First-principles data

crystal & system & functional & remark & result \\
\hline
amorphous SiO2 at 4.1 OH·nm⁻² bearing the O-Ru(EtCp)* species left when Ru(EtCp)(NC4H4) reacts with O-H* and loses its pyrrolyl ligand as pyrrole & reaction Ru(EtCp)* + H2 → RuH* + EtCpH, A = 1.45 nm² per cell & r2SCAN+rVV10 & not checked against measurements; from a constrained structure, not a true saddle; one patch of a glass that a learned potential made; the precursor's own reaction is doubtful; the reference surface relaxed to a lower form; the slab has a lower form & transition-state energy (relative to the separated reactants) 0.69 eV \\
bare copper(111) & reaction [C4H7O2]* + Ru(EtCp)2 → EtCp* + [C4H7O2]Ru(EtCp)* (Ru(EtCp)2 = bis(ethylcyclopentadienyl)ruthenium) at a full inhibitor layer of butanoic acid (bound by nPrCOOH → C4H7O2* + ½ H2; 6.1 per nm²), A = 1.48 nm² per cell & rev-vdW-DF2//r2SCAN+rVV10 & not checked against measurements; a surface atom is drawn up, over an unknown barrier; from a constrained structure, not a true saddle & transition-state energy (relative to the separated reactants) 6.99 eV; activation barrier (from the adsorbed state) 7.44 eV \\
bare ruthenium(10-10) & reaction MoO2Cl2 → MoO2Cl* + Cl* at a full inhibitor layer of aniline (bound by aniline → C6H6N* + ½ H2; 3.3 per nm²), less one molecule per cell,, A = 0.92 nm² per cell & rev-vdW-DF2//r2SCAN+rVV10 & not checked against measurements; from a constrained structure, not a true saddle; its electronic state is in doubt; r2SCAN+rVV10's magnetism here may be an artefact & transition-state energy (relative to the separated reactants) -1.63 eV; activation barrier (from the adsorbed state) 0.48 eV \\
a-HfO2 with a surface OH coverage of 6.7 per nm² & reaction O-H* + Hf(NMe2)4 → O-Hf(NMe2)3* + HNMe2 (Hf(NMe2)4 = tetrakis(dimethylamido)hafnium) at a full inhibitor layer of HCOOH (bound by HCOOH + OH* → CHO2* + H2O; 6.7 per nm²), less one molecule per cell,, A = 1.19 nm² per cell & HSE06-D3(BJ)//r2SCAN+rVV10 & not checked against measurements; a lower path may exist; an unconfirmed saddle; one patch of a glass that a learned potential made; other bonds change too; the inhibitors move aside, over an unknown barrier & transition-state energy (relative to the separated reactants) -1.00 eV; activation barrier (from the adsorbed state) 0.29 eV \\
OH/H-terminated Si0.5Ge0.5(100) (Si-OH and Ge-H on every dimer, alternating from side to side along the row) & reaction O-[C3H9Si]* + Hf(NMe2)4 → O-Hf(NMe2)3* + [C3H9Si]NMe2 (Hf(NMe2)4 = tetrakis(dimethylamido)hafnium) at a full inhibitor layer of (dimethylamino)trimethylsilane (bound by SiMe3(NMe2) + H* → SiC3H9* + C2H7N; 3.3 per nm²), less one molecule per cell,, A = 1.22 nm² per cell & rev-vdW-DF2//r2SCAN+rVV10 & not checked against measurements; from a constrained structure, not a true saddle; one random arrangement of the alloy & transition-state energy (relative to the separated reactants) 1.69 eV; activation barrier (from the adsorbed state) 2.33 eV \\
bare tungsten(110) & reaction [C6H5N]H* + Hf(NEtMe)4 → [C6H5N]Hf(NEtMe)3* + HNEtMe (Hf(NEtMe)4 = tetrakis(ethylmethylamido)hafnium) at a full inhibitor layer of aniline (bound by aniline → C6H6N* + ½ H2; 2.7 per nm²), A = 1.48 nm² per cell & rev-vdW-DF2//r2SCAN+rVV10 & not checked against measurements & transition-state energy (relative to the separated reactants) -0.01 eV; activation barrier (from the adsorbed state) 0.87 eV; reaction energy (from the separated reactants to the adsorbed products) -0.13 eV; reaction energy (from the separated reactants to the separated products) -0.23 eV \\
amorphous Al2O3 with 7.2 OH per nm² & reaction O-H* + MoO2(acac)2 → O-MoO2(acac)* + Hacac (MoO2(acac)2 = bis(acetylacetonato)dioxomolybdenum) at a full inhibitor layer of acetylacetone (enol) (bound by Hacac + OH* → C5H7O2* + H2O; 3.6 per nm²), 1.11 nm² cell & rev-vdW-DF2//r2SCAN+rVV10 & not checked against measurements; one patch of a glass that a learned potential made; the slab has a lower form & transition-state energy (relative to the separated reactants) 1.85 eV; reaction energy (from the separated reactants to the adsorbed products) 0.07 eV; reaction energy (from the separated reactants to the separated products) 0.33 eV \\
bare TiN(100) & reaction RuO4 → RuO3* + O* at a full inhibitor layer of diethyl sulfide (bound by Et2S → C2H5S* + C2H5*; 2.2 per nm²), 1.78 nm² cell & r2SCAN+rVV10 & not checked against measurements; an unconfirmed saddle; other bonds change too & transition-state energy (relative to the separated reactants) -5.41 eV; shift of the transition-state energy by the inhibitor (inhibited less uninhibited surface, each at its best site) 1.58 eV \\
wurtzite CoO(0001) with 5.7 bridging OH per nm² (a model of cobalt's native oxide) & reaction O-H* + Ru(tmm)(CO)3 → O-Ru(CO)3(tmm·H)* (Ru(tmm)(CO)3 = tricarbonyl(trimethylenemethane)ruthenium) at a full inhibitor layer of 3-hexyne (bound by hexyne + H* → C6H11*; 2.8 per nm²), less one molecule per cell,, 1.40 nm² cell & rev-vdW-DF2//r2SCAN+rVV10 & not checked against measurements; this method nearly closes the oxide's gap & transition-state energy (relative to the separated reactants) 0.80 eV; activation barrier (from the adsorbed state) 1.27 eV; shift of the transition-state energy by the inhibitor (inhibited less uninhibited surface, each at its best site) 0.35 eV; reaction energy (from the separated reactants to the adsorbed products) 0.35 eV \\
bare cubic TaN(100), distorted & reaction MoCl5 → MoCl4* + Cl*, 1.54 nm² cell & rev-vdW-DF2//r2SCAN+rVV10 & r2SCAN+rVV10 missed its lab check on barriers; a structure isn't fully relaxed; from a constrained structure, not a true saddle; its electronic state is in doubt; the ideal slab's distortion is peculiar to this cell & transition-state energy (relative to the separated reactants) -6.59 eV \\
hydroxylated w-ZnO(0001) with 5.6 bridging OH nm⁻² & reaction MoF6 → MoF5* + F*, A = 1.08 nm² per cell & rev-vdW-DF2//r2SCAN+rVV10 & r2SCAN+rVV10 missed its lab check on barriers; other bonds change too; the polar slab has an unscreened field & transition-state energy (relative to the separated reactants) -2.62 eV \\
amorphous Si3N4 film surface with NH2 and NH site densities of 4.3 and 4.3 nm⁻², respectively & reaction N-H* + HfCl4 → N-HfCl3* + HCl at a full inhibitor layer of pinacolborane (bound by HBpin + H* → BC6H12O2* + H2; 1.7 per nm²), less one molecule per cell,, A = 1.16 nm² per cell & optB88-vdW//r2SCAN+rVV10 & not checked against measurements; its edge-sharing tetrahedra may be unusually reactive; one patch of a glass that a learned potential made; the slab has a lower form & transition-state energy (relative to the separated reactants) -1.19 eV; activation barrier (from the adsorbed state) 0.84 eV; shift of the transition-state energy by the inhibitor (inhibited less uninhibited surface, each at its best site) 0.03 eV; reaction energy (from the separated reactants to the adsorbed products) -1.33 eV; reaction energy (from the separated reactants to the separated products) -0.72 eV \\
bare Ir(111) & reaction MoCl5 → MoCl4* + Cl* at a full inhibitor layer of (dimethylamino)trimethylsilane (bound by SiMe3(NMe2) → SiC5H14N* + ½ H2; 1.9 per nm²), less one molecule per cell,, 1.59 nm² cell & optB88-vdW//r2SCAN+rVV10 & not checked against measurements & transition-state energy (relative to the separated reactants) -3.41 eV; activation barrier (from the adsorbed state) 0.26 eV; shift of the transition-state energy by the inhibitor (inhibited less uninhibited surface, each at its best site) -0.22 eV; reaction energy (from the separated reactants to the adsorbed products) -3.73 eV \\
bare molybdenum(110) & reaction C8H17S* + H2 → OctSH + H* at a full inhibitor layer of 1-octanethiol (bound by OctSH → C8H17S* + ½ H2; 5.9 per nm²), A = 1.54 nm² per cell & optB88-vdW//r2SCAN+rVV10 & r2SCAN+rVV10 missed its lab check on layers' densities and losses; a higher saddle may lie on the way & transition-state energy (relative to the separated reactants) 0.88 eV; largest barrier from a minimum on the path itself 1.80 eV \\
a-Ta2O5 with a surface OH coverage of 4.7 per nm² & reaction Ru(tmm)(CO)3 → Ru(tmm)(CO)2* + CO (Ru(tmm)(CO)3 = tricarbonyl(trimethylenemethane)ruthenium) at a full inhibitor layer of butylphosphonic acid (bound by BuPO3H2 + OH* → PC4H10O3* + H2O; 4.7 per nm²), A = 1.27 nm² per cell & rev-vdW-DF2//r2SCAN+rVV10 & not checked against measurements; a structure isn't fully relaxed; from a constrained structure, not a true saddle; one patch of a glass that a learned potential made; other bonds change too; the inhibitors move aside, over an unknown barrier; the slab has a lower form & transition-state energy (relative to the separated reactants) 9.51 eV; activation barrier (from the adsorbed state) 9.95 eV; shift of the transition-state energy by the inhibitor (inhibited less uninhibited surface, each at its best site) 8.62 eV \\